HSE06 run on Ti4GaAlN2 (P-6m2), (11-20) surface, 5.9 Å film finished: E_vac − E_F = 3.15 eV
r²SCAN+D3(BJ) run on hexagonal zinc thioindate (No. 186), freestanding sheet, 1 layer (remark: doubtful) finished: E_vac − E_F = 6.57 eV
PBEsol run on LaHg2(11-20) (No. 191), 7.5 Å film finished: E_vac − E_F = 3.87 eV
PBEsol run on Sc4IrNi2(0001) (No. 166), 21.5 Å film finished: E_vac − E_F = 2.65 eV
PBEsol run on MnPd10 (C2/m), (001) surface, 11.8 Å film finished: E_vac − E_F = 4.88 eV
PBEsol run on CaSn2Bi2(10-11) (No. 166), 3.9 Å film finished: E_vac − E_F = 4.32 eV
r²SCAN run on Sc2InN3(010) (No. 15), 4.8 Å film finished: E_vac − E_F = 4.24 eV
PBEsol run on Ag4Al3, slab model of the (100) surface, about 11 Å thick ({211} on the underlying cubic axes), with Cu for the outermost Ag finished: E_vac − E_F = 4.56 eV
r²SCAN run on Sc2W2C3 (C2/m), (001) surface, 10.3 Å film finished: E_vac − E_F = 4.39 eV
vdW-DF-cx run on Hf2Pt2AlSb(110) (No. 122), 8.8 Å film finished: E_vac − E_F = 3.78 eV
HSE06 run on MgCu2In, (110) film, about 11 Å thick finished: E_vac − E_F = 4.19 eV
r²SCAN-L run on NbWS3Se, freestanding sheet (remark: doubtful) finished: E_vac − E_F = 5.86 eV